crystal, symmetry, system, theory, remark, result, observed
monoclinic Au3Sn2Ge2, C2/m, "(001) facet, 12.5 Å film", rev-vdW-DF2, -, work function 4.60 eV, -
tetragonal Sr2RuRhGe2, P-4m2, -, HSE06, -, density of states within about 0.4 eV of the Fermi level 0.433 states/eV per atom, -
monoclinic AgCu, P21/m, "(001) facet, 17.9 Å film", EAM (force field), -, surface energy 1.11 J/m², -
A15 Fe, -, "(001) facet, 11.6 Å film", PBEsol, -, surface energy 2.86 J/m², "Fe (bcc, Im-3m): mean surface energy = 2.1 J/m²"
cubic Rb3Bi, -, "(110) facet, 15.8 Å film", PBEsol+D3(BJ), doubtful, work function 2.56 eV, -
rhombohedral LiFeSn2O6, R3, -, r2SCAN, -, hole mass (harmonic mean over directions) 1.975 m_e; largest spin moment on one atom 4.097 μB, -
cubic V6AlSn, Pm-3, -, LDA, -, density of states within about 0.4 eV of the Fermi level 1.417 states/eV per atom; spin polarisation near the Fermi level -1.16 %; largest spin moment on one atom 0.036 μB, -
rhombohedral CsYbS2, R-3m, "(11-20) facet, 7.9 Å film", SCAN+rVV10, 4f levels left out, ionization potential 4.42 eV, -
monoclinic ordered In0.5Ga0.5AlO3, C2/c, "(001) facet, 10.4 Å film", PBEsol, -, calculated smallest direct gap 1.679 eV, -
tetragonal HfTaSi, P4/nmm, "(100) facet, 9.5 Å film", PET-MAD-S 1.6 (machine-learned potential), -, surface energy 2.53 J/m², -
orthorhombic Zr3Pd2Pt2As4, Fmm2, -, PET-MAD-S 1.6 (machine-learned potential), -, energy of formation -0.86 eV per atom, -
trigonal Sr2MgNiIn6, P-3m1, -, PBEsol, without LO-TO splitting, top optical phonon 225 cm⁻¹, -
tetragonal ordered Hg0.75Zn0.25Se, I-42m, "(100) facet, 15.0 Å film", N12-SX, -, electron affinity 5.33 eV, -
cubic Ba2TiFeO6, Fm-3m, "substitutional zirconium on the titanium site, 1 in 4", r2SCAN, -, lattice constant a 7.989 Å; mean distance from the doped site to its 6 nearest neighbours 2.092 Å; change in volume per atom 1.756 %, -
BeZn2S3, Imm2, "(010) surface, 11.0 Å film", r2SCAN+D3(BJ)-ATM, -, surface energy 0.72 J/m², -
Sr2Ag, C2/m, "(010) surface, 8.6 Å film", HSE06, -, calculated band gap 0.00 eV, -
tetragonal Fe2PtPdNi2, P4/mmm, "(110) facet, 7.4 Å film", PBEsol, -, work function 4.88 eV, -
cubic Ti6PdAu, Pm-3, "substitutional platinum on the palladium site, 1 in 4", HSE06, doubtful: it includes the strain energy of another functional's geometry, substitution energy -1.40 eV, -
Sc3IrGa5, P-62m, -, PET-MAD-S 1.6 (machine-learned potential), -, shear modulus (Hill average) 65.53 GPa; Young's modulus (Hill average) 160.6 GPa; elastic constant C11 167.8 GPa; elastic constant C12 42.75 GPa; elastic constant C13 67.94 GPa; elastic constant C33 190.8 GPa, -
orthorhombic SnGe2Si4, Imm2, "neutral missing tin atom (next to 2 Ge and 2 Si), 28-atom cell", HSE06, -, calculated gap between filled and empty levels 0.000 eV, -
monoclinic LiNbO3, Pm, "substitutional phosphorus on the oxygen site (2-fold site), 1 in 18", N12, doubtful: it includes the strain energy of another functional's geometry, substitution energy 6.13 eV, -
Sc8Ag4LiMg2Cu, Imm2, -, SOGGA11, -, density of states within about 0.4 eV of the Fermi level 0.978 states/eV per atom, -
TaMo3S4Se4, -, "Te substituting for S (site 2 of 4) in a sheet, 1 in 12", MS-PBEl, doubtful, work function 5.31 eV, -
Pd2SnSe3, P-3, "neutral Pd vacancy (next to 4 Se and 2 Sn), 36-atom cell, from the pure elements", GAM, doubtful: it includes the strain energy of another functional's geometry, defect formation energy 0.04 eV, -